Calculated properties

## ZnSiN₂ in P3m1, No. 156, uniaxial strain ε = +1% along [0001]
DFT-PBE results
volume: 11 Å³/atom

## PdNiSi in P3m1
MACE-MPA-0 (machine-learned potential) results
remark: without LO-TO splitting
top optical phonon: 351 cm-1